compound	space group	method	lowest zone-center optical phonon frequency (negative if imaginary) [cm⁻¹]
FePd₄	I4/m	MEAM (force field)	123.7
MnP₂Ti₆	P-62m	GGA-PBEsol	98.63
VPd7	I4/mmm	SevenNet-l3i5 (machine-learned potential)	96.08
Ta₆TiW₅	Immm	PET-OMat-S (machine-learned potential)	104.0
Zr2VCN2	Imm2	MACE-MPA-0 (machine-learned potential)	94.11
Zr2NbIn	P4/mmm	GGA-PBEsol	131.9
Rh4Ni3Ge	I4/mmm	GGA-PBEsol	117.3
LaScGa2	Fm-3m	PET-OMat-S (machine-learned potential)	141.1